* ScMgCsF6 [#74]: HSE06 hybrid DFT calculated band gap 8.57 eV
* Pd4K2As2F [#166]: r2SCAN meta-GGA energy of formation -0.94 eV/atom